Calculated properties

WC predicts that the lithium iron hydride LiFeH4 (Cmmm, #65) has a calculated band gap of 0.00 eV.